Simulation summary

[DFT (PBE)] SnPbGe2 (space group P3m1), (11-20) surface plane, 6.7 Å slab: density of states within about 0.2 eV of the Fermi level = 0.498 states/eV per atom